crystal  functional  remark  ΔG$_{r}$ at 298 K and 1 bar [kJ/mol]  ΔG$_{r}$ at 500 K and 1 bar [kJ/mol]  ΔG$_{r}$ at 700 K and 1 bar [kJ/mol]
gas-phase reaction Zr(OMe)4(NMe3) → Zr(OMe)4 + NMe3  ωB97M-V//PBE0-D3(BJ)  not checked against measurements  26  -6  -38